[G0W0@ωB97X-D3(BJ)//ωB97X-D3(BJ)] gaseous Ni(MeCp)2, name: bis(methylcyclopentadienyl)nickel (remark: not checked against measurements): binding energy of occupied level 13, counted from the highest, with levels of like energy grouped = 12.3 eV, binding energy of occupied level 14, counted from the highest, with levels of like energy grouped = 12.5 eV, binding energy of occupied level 15, counted from the highest, with levels of like energy grouped = 12.6 eV, binding energy of occupied level 16, counted from the highest, with levels of like energy grouped = 12.6 eV, binding energy of occupied level 17, counted from the highest, with levels of like energy grouped = 13.3 eV, binding energy of occupied level 18, counted from the highest, with levels of like energy grouped = 13.4 eV
[G0W0@ωB97X-D3(BJ)//ωB97X-D3(BJ)] gaseous Ni(iPr-amd), name: (N,N'-diisopropylacetamidinato)nickel (remark: not checked against measurements): binding energy of occupied level 13, counted from the highest, with levels of like energy grouped = 10.1 eV, binding energy of occupied level 14, counted from the highest, with levels of like energy grouped = 10.9 eV, binding energy of occupied level 15, counted from the highest, with levels of like energy grouped = 10.9 eV, binding energy of occupied level 16, counted from the highest, with levels of like energy grouped = 11.2 eV, binding energy of occupied level 17, counted from the highest, with levels of like energy grouped = 11.8 eV, binding energy of occupied level 18, counted from the highest, with levels of like energy grouped = 11.9 eV
[G0W0@ωB97X-D3(BJ)//ωB97X-D3(BJ)] gaseous Cu(O2CH), name: (formato)copper (remark: not checked against measurements): binding energy of occupied level 13, counted from the highest, with levels of like energy grouped = 32.7 eV
[G0W0@ωB97X-D3(BJ)//ωB97X-D3(BJ)] gaseous Rh(O)H2, name: dihydridooxorhodium (remark: not checked against measurements): binding energy of occupied level 13, counted from the highest, with levels of like energy grouped = 14.7 eV, binding energy of occupied level 14, counted from the highest, with levels of like energy grouped = 27.8 eV, binding energy of occupied level 15, counted from the highest, with levels of like energy grouped = 29.0 eV
[G0W0@ωB97X-D3(BJ)//ωB97X-D3(BJ)] gaseous SnF(OH)2, name: fluorodihydroxotin (remark: not checked against measurements): binding energy of occupied level 13, counted from the highest, with levels of like energy grouped = 31.1 eV, binding energy of occupied level 14, counted from the highest, with levels of like energy grouped = 35.1 eV
[G0W0@ωB97X-D3(BJ)//ωB97X-D3(BJ)] gaseous ZrF2(NMe2), name: (dimethylamido)difluorozirconium (remark: not checked against measurements): binding energy of occupied level 13, counted from the highest, with levels of like energy grouped = 20.4 eV, binding energy of occupied level 14, counted from the highest, with levels of like energy grouped = 23.4 eV, binding energy of occupied level 15, counted from the highest, with levels of like energy grouped = 27.7 eV, binding energy of occupied level 16, counted from the highest, with levels of like energy grouped = 33.7 eV, binding energy of occupied level 17, counted from the highest, with levels of like energy grouped = 34.8 eV, binding energy of occupied level 18, counted from the highest, with levels of like energy grouped = 36.6 eV
[G0W0@ωB97X-D3(BJ)//ωB97X-D3(BJ)] gaseous TiF(NMe2), name: (dimethylamido)fluorotitanium (remark: not checked against measurements): binding energy of occupied level 13, counted from the highest, with levels of like energy grouped = 20.2 eV, binding energy of occupied level 14, counted from the highest, with levels of like energy grouped = 23.2 eV, binding energy of occupied level 15, counted from the highest, with levels of like energy grouped = 27.4 eV, binding energy of occupied level 16, counted from the highest, with levels of like energy grouped = 34.2 eV
[G0W0@ωB97X-D3(BJ)//ωB97X-D3(BJ)] gaseous GaCpMe, name: (cyclopentadienyl)(methyl)gallium (remark: not checked against measurements): binding energy of occupied level 13, counted from the highest, with levels of like energy grouped = 22.2 eV, binding energy of occupied level 14, counted from the highest, with levels of like energy grouped = 25.5 eV, binding energy of occupied level 15, counted from the highest, with levels of like energy grouped = 26.9 eV
[G0W0@ωB97X-D3(BJ)//ωB97X-D3(BJ)] gaseous WCl4Br, name: bromotetrachlorotungsten (remark: not checked against measurements): binding energy of occupied level 13, counted from the highest, with levels of like energy grouped = 14.5 eV, binding energy of occupied level 14, counted from the highest, with levels of like energy grouped = 15.2 eV, binding energy of occupied level 15, counted from the highest, with levels of like energy grouped = 24.6 eV, binding energy of occupied level 16, counted from the highest, with levels of like energy grouped = 24.8 eV, binding energy of occupied level 17, counted from the highest, with levels of like energy grouped = 25.8 eV, binding energy of occupied level 18, counted from the highest, with levels of like energy grouped = 26.1 eV
[G0W0@ωB97X-D3(BJ)//ωB97X-D3(BJ)] gaseous SbO(OH)2, name: dihydroxooxoantimony (remark: not checked against measurements): binding energy of occupied level 13, counted from the highest, with levels of like energy grouped = 31.1 eV, binding energy of occupied level 14, counted from the highest, with levels of like energy grouped = 31.5 eV
[G0W0@ωB97X-D3(BJ)//ωB97X-D3(BJ)] gaseous IrCp(CO)(NMe3), name: carbonyl(cyclopentadienyl)(trimethylamine)iridium (remark: not checked against measurements): binding energy of occupied level 13, counted from the highest, with levels of like energy grouped = 14.1 eV, binding energy of occupied level 14, counted from the highest, with levels of like energy grouped = 14.6 eV, binding energy of occupied level 15, counted from the highest, with levels of like energy grouped = 14.7 eV, binding energy of occupied level 16, counted from the highest, with levels of like energy grouped = 14.8 eV, binding energy of occupied level 17, counted from the highest, with levels of like energy grouped = 16.6 eV, binding energy of occupied level 18, counted from the highest, with levels of like energy grouped = 17.0 eV
[G0W0@ωB97X-D3(BJ)//ωB97X-D3(BJ)] gaseous NbF3Cl2, name: dichlorotrifluoroniobium (remark: not checked against measurements): binding energy of occupied level 13, counted from the highest, with levels of like energy grouped = 25.5 eV, binding energy of occupied level 14, counted from the highest, with levels of like energy grouped = 35.6 eV, binding energy of occupied level 15, counted from the highest, with levels of like energy grouped = 36.6 eV
[G0W0@ωB97X-D3(BJ)//ωB97X-D3(BJ)] gaseous Si(OH)(OEt)2, name: diethoxo(hydroxo)silicon (remark: not checked against measurements): binding energy of occupied level 13, counted from the highest, with levels of like energy grouped = 15.0 eV, binding energy of occupied level 14, counted from the highest, with levels of like energy grouped = 16.1 eV, binding energy of occupied level 15, counted from the highest, with levels of like energy grouped = 16.3 eV, binding energy of occupied level 16, counted from the highest, with levels of like energy grouped = 16.5 eV, binding energy of occupied level 17, counted from the highest, with levels of like energy grouped = 17.1 eV, binding energy of occupied level 18, counted from the highest, with levels of like energy grouped = 18.6 eV
[G0W0@ωB97X-D3(BJ)//ωB97X-D3(BJ)] gaseous Ta(GeH3)Cl4, name: tetrachloro(germyl)tantalum (remark: not checked against measurements): binding energy of occupied level 13, counted from the highest, with levels of like energy grouped = 14.4 eV, binding energy of occupied level 14, counted from the highest, with levels of like energy grouped = 14.8 eV, binding energy of occupied level 15, counted from the highest, with levels of like energy grouped = 18.4 eV, binding energy of occupied level 16, counted from the highest, with levels of like energy grouped = 25.0 eV, binding energy of occupied level 17, counted from the highest, with levels of like energy grouped = 25.6 eV
[G0W0@ωB97X-D3(BJ)//ωB97X-D3(BJ)] gaseous Co(tmeda), name: (tetramethylethylenediamine)cobalt (remark: not checked against measurements; a ground state's spin is unsure): binding energy of occupied level 13, counted from the highest, with levels of like energy grouped = 12.8 eV, binding energy of occupied level 14, counted from the highest, with levels of like energy grouped = 13.4 eV, binding energy of occupied level 15, counted from the highest, with levels of like energy grouped = 13.6 eV, binding energy of occupied level 16, counted from the highest, with levels of like energy grouped = 13.9 eV, binding energy of occupied level 17, counted from the highest, with levels of like energy grouped = 14.5 eV, binding energy of occupied level 18, counted from the highest, with levels of like energy grouped = 14.7 eV
[G0W0@ωB97X-D3(BJ)//ωB97X-D3(BJ)] gaseous CoO2, name: cobalt dioxide (remark: not checked against measurements; a ground state's spin is unsure; spin-contaminated): binding energy of occupied level 13, counted from the highest, with levels of like energy grouped = 15.4 eV, binding energy of occupied level 14, counted from the highest, with levels of like energy grouped = 15.6 eV, binding energy of occupied level 15, counted from the highest, with levels of like energy grouped = 16.0 eV, binding energy of occupied level 16, counted from the highest, with levels of like energy grouped = 16.2 eV, binding energy of occupied level 17, counted from the highest, with levels of like energy grouped = 27.8 eV, binding energy of occupied level 18, counted from the highest, with levels of like energy grouped = 29.9 eV
[G0W0@ωB97X-D3(BJ)//ωB97X-D3(BJ)] gaseous Se(NH2)(NEt2), name: amido(diethylamido)selenium: binding energy of occupied level 13, counted from the highest, with levels of like energy grouped = 16.3 eV, binding energy of occupied level 14, counted from the highest, with levels of like energy grouped = 16.9 eV, binding energy of occupied level 15, counted from the highest, with levels of like energy grouped = 18.9 eV
[G0W0@ωB97X-D3(BJ)//ωB97X-D3(BJ)] gaseous Ir(EtCp)(CO)2, name: dicarbonyl(ethylcyclopentadienyl)iridium (remark: not checked against measurements): binding energy of occupied level 13, counted from the highest, with levels of like energy grouped = 15.6 eV, binding energy of occupied level 14, counted from the highest, with levels of like energy grouped = 15.6 eV, binding energy of occupied level 15, counted from the highest, with levels of like energy grouped = 15.9 eV, binding energy of occupied level 16, counted from the highest, with levels of like energy grouped = 16.2 eV, binding energy of occupied level 17, counted from the highest, with levels of like energy grouped = 17.3 eV, binding energy of occupied level 18, counted from the highest, with levels of like energy grouped = 18.3 eV
[G0W0@ωB97X-D3(BJ)//ωB97X-D3(BJ)] gaseous SiF3(NH3), name: amminetrifluorosilicon (remark: not checked against measurements): binding energy of occupied level 13, counted from the highest, with levels of like energy grouped = 19.2 eV, binding energy of occupied level 14, counted from the highest, with levels of like energy grouped = 29.7 eV, binding energy of occupied level 15, counted from the highest, with levels of like energy grouped = 36.1 eV, binding energy of occupied level 16, counted from the highest, with levels of like energy grouped = 37.0 eV
[G0W0@ωB97X-D3(BJ)//ωB97X-D3(BJ)] gaseous Ag(allyl), name: (allyl)silver (remark: not checked against measurements): binding energy of occupied level 13, counted from the highest, with levels of like energy grouped = 24.1 eV
[G0W0@ωB97X-D3(BJ)//ωB97X-D3(BJ)] gaseous GaClBr, name: bromochlorogallium (remark: not checked against measurements): binding energy of occupied level 13, counted from the highest, with levels of like energy grouped = 27.7 eV, binding energy of occupied level 14, counted from the highest, with levels of like energy grouped = 27.8 eV, binding energy of occupied level 15, counted from the highest, with levels of like energy grouped = 27.8 eV
[G0W0@ωB97X-D3(BJ)//ωB97X-D3(BJ)] gaseous Fe(CO)2(NO)2, name: dicarbonyldinitrosyliron (remark: not checked against measurements; spin-contaminated): binding energy of occupied level 13, counted from the highest, with levels of like energy grouped = 15.5 eV, binding energy of occupied level 14, counted from the highest, with levels of like energy grouped = 16.0 eV, binding energy of occupied level 15, counted from the highest, with levels of like energy grouped = 16.2 eV, binding energy of occupied level 16, counted from the highest, with levels of like energy grouped = 16.5 eV, binding energy of occupied level 17, counted from the highest, with levels of like energy grouped = 16.8 eV, binding energy of occupied level 18, counted from the highest, with levels of like energy grouped = 17.1 eV
[G0W0@ωB97X-D3(BJ)//ωB97X-D3(BJ)] gaseous IrCp(C2Me2)(CO), name: (2-butyne)(carbonyl)(cyclopentadienyl)iridium (remark: not checked against measurements): binding energy of occupied level 13, counted from the highest, with levels of like energy grouped = 14.6 eV, binding energy of occupied level 14, counted from the highest, with levels of like energy grouped = 14.8 eV, binding energy of occupied level 15, counted from the highest, with levels of like energy grouped = 14.9 eV, binding energy of occupied level 16, counted from the highest, with levels of like energy grouped = 15.6 eV, binding energy of occupied level 17, counted from the highest, with levels of like energy grouped = 16.0 eV, binding energy of occupied level 18, counted from the highest, with levels of like energy grouped = 17.8 eV
[G0W0@ωB97X-D3(BJ)//ωB97X-D3(BJ)] gaseous SeMePh, name: methyl(phenyl)selenium: binding energy of occupied level 13, counted from the highest, with levels of like energy grouped = 17.1 eV, binding energy of occupied level 14, counted from the highest, with levels of like energy grouped = 18.9 eV, binding energy of occupied level 15, counted from the highest, with levels of like energy grouped = 19.7 eV
[G0W0@ωB97X-D3(BJ)//ωB97X-D3(BJ)] gaseous WCl3Br2, name: dibromotrichlorotungsten (remark: not checked against measurements): binding energy of occupied level 13, counted from the highest, with levels of like energy grouped = 13.9 eV, binding energy of occupied level 14, counted from the highest, with levels of like energy grouped = 14.1 eV, binding energy of occupied level 15, counted from the highest, with levels of like energy grouped = 14.5 eV, binding energy of occupied level 16, counted from the highest, with levels of like energy grouped = 15.1 eV, binding energy of occupied level 17, counted from the highest, with levels of like energy grouped = 24.5 eV, binding energy of occupied level 18, counted from the highest, with levels of like energy grouped = 24.5 eV
[G0W0@ωB97X-D3(BJ)//ωB97X-D3(BJ)] gaseous MoCp(NH2)2, name: diamido(cyclopentadienyl)molybdenum (remark: not checked against measurements; a ground state's spin is unsure): binding energy of occupied level 13, counted from the highest, with levels of like energy grouped = 12.2 eV, binding energy of occupied level 14, counted from the highest, with levels of like energy grouped = 12.6 eV, binding energy of occupied level 15, counted from the highest, with levels of like energy grouped = 13.4 eV, binding energy of occupied level 16, counted from the highest, with levels of like energy grouped = 13.8 eV, binding energy of occupied level 17, counted from the highest, with levels of like energy grouped = 14.1 eV, binding energy of occupied level 18, counted from the highest, with levels of like energy grouped = 14.8 eV
[G0W0@ωB97X-D3(BJ)//ωB97X-D3(BJ)] gaseous Fe(CO)4(NCMe), name: (acetonitrile)tetracarbonyliron (remark: not checked against measurements): binding energy of occupied level 13, counted from the highest, with levels of like energy grouped = 25.8 eV, binding energy of occupied level 14, counted from the highest, with levels of like energy grouped = 30.0 eV, binding energy of occupied level 15, counted from the highest, with levels of like energy grouped = 34.0 eV
[G0W0@ωB97X-D3(BJ)//ωB97X-D3(BJ)] gaseous W(CO)4(N2), name: tetracarbonyl(dinitrogen)tungsten (remark: not checked against measurements): binding energy of occupied level 13, counted from the highest, with levels of like energy grouped = 19.0 eV, binding energy of occupied level 14, counted from the highest, with levels of like energy grouped = 20.4 eV, binding energy of occupied level 15, counted from the highest, with levels of like energy grouped = 33.8 eV, binding energy of occupied level 16, counted from the highest, with levels of like energy grouped = 34.6 eV, binding energy of occupied level 17, counted from the highest, with levels of like energy grouped = 35.1 eV
[G0W0@ωB97X-D3(BJ)//ωB97X-D3(BJ)] gaseous Ir(C5Me5)(CO)2, name: dicarbonyl(pentamethylcyclopentadienyl)iridium (remark: not checked against measurements): binding energy of occupied level 13, counted from the highest, with levels of like energy grouped = 14.6 eV, binding energy of occupied level 14, counted from the highest, with levels of like energy grouped = 14.8 eV, binding energy of occupied level 15, counted from the highest, with levels of like energy grouped = 14.8 eV, binding energy of occupied level 16, counted from the highest, with levels of like energy grouped = 14.9 eV, binding energy of occupied level 17, counted from the highest, with levels of like energy grouped = 15.0 eV, binding energy of occupied level 18, counted from the highest, with levels of like energy grouped = 15.3 eV
[G0W0@ωB97X-D3(BJ)//ωB97X-D3(BJ)] gaseous Co(C2H4)2, name: bis(ethylene)cobalt (remark: not checked against measurements; spin-contaminated): binding energy of occupied level 13, counted from the highest, with levels of like energy grouped = 12.8 eV, binding energy of occupied level 14, counted from the highest, with levels of like energy grouped = 14.4 eV, binding energy of occupied level 15, counted from the highest, with levels of like energy grouped = 14.7 eV, binding energy of occupied level 16, counted from the highest, with levels of like energy grouped = 15.8 eV, binding energy of occupied level 17, counted from the highest, with levels of like energy grouped = 19.2 eV, binding energy of occupied level 18, counted from the highest, with levels of like energy grouped = 19.4 eV
[G0W0@ωB97X-D3(BJ)//ωB97X-D3(BJ)] gaseous B(OMe)2, name: dimethoxoboron (remark: not checked against measurements): binding energy of occupied level 13, counted from the highest, with levels of like energy grouped = 18.2 eV, binding energy of occupied level 14, counted from the highest, with levels of like energy grouped = 22.8 eV, binding energy of occupied level 15, counted from the highest, with levels of like energy grouped = 23.5 eV, binding energy of occupied level 16, counted from the highest, with levels of like energy grouped = 31.6 eV, binding energy of occupied level 17, counted from the highest, with levels of like energy grouped = 32.3 eV
[G0W0@ωB97X-D3(BJ)//ωB97X-D3(BJ)] gaseous MoCl5(NCO), name: pentachloro(isocyanato)molybdenum (remark: not checked against measurements): binding energy of occupied level 13, counted from the highest, with levels of like energy grouped = 16.9 eV, binding energy of occupied level 14, counted from the highest, with levels of like energy grouped = 18.0 eV, binding energy of occupied level 15, counted from the highest, with levels of like energy grouped = 18.9 eV, binding energy of occupied level 16, counted from the highest, with levels of like energy grouped = 24.7 eV, binding energy of occupied level 17, counted from the highest, with levels of like energy grouped = 25.1 eV, binding energy of occupied level 18, counted from the highest, with levels of like energy grouped = 25.6 eV